{"compound": "Sc5CoIn2", "space_group": "Pbam", "method": "r2SCAN", "E_f [eV per atom]": -0.37}
{"compound": "CsRbSiOSeS", "space_group": "C2/m", "method": "r²SCAN+rVV10", "hole mass 10° off [10−1] [m₀]": 6.4, "hole mass 17° off [101] [m₀]": 8.2, "effective mass of holes in the b direction [m₀]": 8.3}
{"compound": "YCu3P2", "space_group": "C2/m", "method": "r2SCAN", "unscreened intraband plasma energy [eV]": 2.48, "minimum principal-axis bare plasma energy ħω_p,min [eV]": 2.31, "energy of the lowest-lying plasmon [eV]": 16.80, "solar-weighted absorptance of an optically thick sample [%]": 54, "luminous transmittance of a 10 nm thick film [%]": 28, "spectral width of the indefinite-permittivity range [eV]": 0.00}
{"compound": "Y5C2I9", "space_group": "P2_1/c", "method": "r²SCAN+rVV10", "average atomic basin volume of yttrium from Bader analysis [Å^3]": 15.8, "average atomic basin volume of carbon from Bader analysis [Å^3]": 16.5, "average atomic basin volume of iodine from Bader analysis [Å^3]": 47.3}
{"compound": "BaH2P2O6·2H2O", "space_group": "C222_1", "method": "r2SCAN", "volume per atom [Å³/atom]": 10.8}
{"compound": "MgMnAu4", "space_group": "P4/mmm", "method": "r2SCAN", "remark": "metallic, and in good metals electrons carry most of the heat", "Pugh's ratio B/G": 4.43, "longitudinal elastic wave velocity (vl) [km/s]": 3.32, "transverse elastic wave velocity vt [km/s]": 1.38, "average acoustic velocity [km/s]": 1.56, "θ_Debye [K]": 180, "minimum lattice thermal conductivity κ_min [W/(m K)]": 0.51}
{"compound": "YMgNi", "space_group": "P-62m", "method": "r2SCAN", "bulk modulus K [GPa]": 71}
{"compound": "Na5SbS4Cl2", "space_group": "Amm2", "method": "r²SCAN+rVV10 shifted to the HSE06 gap", "static refractive index n(0)": 1.86, "electronic dielectric constant": 3.47, "refractive index at 589 nm": 1.93, "zero-frequency electronic birefringence Δn(0)": 0.038, "optical birefringence at 589 nm": 0.048, "Abbe number (νd)": 18}
{"compound": "TiTaRhPt", "space_group": "I-4m2", "method": "r2SCAN", "ρ × λ (worst axis) [×10⁻¹⁶ Ω m²]": 12.1}
{"compound": "CeYN2", "space_group": "R-3m", "method": "HSE06", "calculated bandgap energy [eV]": 0.00}
{"compound": "Pt4GeSi", "space_group": "P4/mmm", "method": "r2SCAN", "spectral width of the indefinite-permittivity range [eV]": 0.00, "avg. Im ε_inter for λ from 800 to 2500 nm": 15}
{"compound": "Ba2AgO2F", "space_group": "R-3m", "method": "r²SCAN shifted to the HSE06 gap", "static refractive index n(0)": 1.85, "electronic dielectric constant": 3.44, "refractive index at 589 nm": 1.91, "zero-frequency electronic birefringence Δn(0)": 0.035, "optical birefringence at 589 nm": 0.046, "Abbe number (νd)": 21}
{"compound": "Ca2AgGeSi2", "space_group": "Fmmm", "method": "r2SCAN", "11 component of the elastic stiffness tensor in Voigt notation [GPa]": 179, "12 component of the elastic stiffness tensor in Voigt notation [GPa]": 20.4, "13 component of the elastic stiffness tensor in Voigt notation [GPa]": 49.3, "22 component of the elastic stiffness tensor in Voigt notation [GPa]": 87.8, "23 component of the elastic stiffness tensor in Voigt notation [GPa]": 21.0, "33 component of the elastic stiffness tensor in Voigt notation [GPa]": 182}
{"compound": "Ag5SbO5", "space_group": "C2/m", "method": "r2SCAN", "average atomic basin volume of silver from Bader analysis [Å^3]": 18.0, "average atomic basin volume of antimony from Bader analysis [Å^3]": 9.0, "average atomic basin volume of oxygen from Bader analysis [Å^3]": 11.7}
{"compound": "Cu12GaSi3", "space_group": "P4/mmm", "method": "r2SCAN", "remark": "metallic, and in good metals electrons carry most of the heat", "Pugh's ratio B/G": 2.50, "longitudinal elastic wave velocity (vl) [km/s]": 5.51, "transverse elastic wave velocity vt [km/s]": 2.81, "average acoustic velocity [km/s]": 3.15, "θ_Debye [K]": 413, "minimum lattice thermal conductivity κ_min [W/(m K)]": 1.2}
{"compound": "Ta2VF12", "space_group": "P-1", "method": "r²SCAN+U+rVV10", "μ_V [Bohr magnetons]": 2.25}